First-principles data

r2SCAN on HSE06 geometries gives the complex formed by a Mg atom occupying a B lattice site and H at an interstitial site (Mg_B–H_i) in BN (space group F-43m) (charge +1, spin 1/2, about Cs symmetry, nucleus: B with 4 N at 1.52 to 1.57 Å, 1.52 Å from the atom with the most spin, mean of 2 alike) (remark: probably depends on the cell's size) a C_Q(¹¹B) of -0.36 MHz and an integrated spin magnetization in the atom's Voronoi volume of -0.002 electrons.